DFT results

Within TPSS, a W_Ga center in α-AgGaO2 [R-3m] (1 out of 7) (remark: doubtful: the moment doesn't fit the electron count, so bands are partly filled on this k-mesh) is found to have a total spin magnetic moment of the cell of 2.344 μ_B and a maximum site-projected spin moment of 1.740 μ_B.
In2AlAs3 [Cmc21] was studied in r²SCAN+rVV10+SOC (remark: doubtful: it includes the strain energy of another functional's geometry), where its ΔHf equals -0.43 eV atom⁻¹.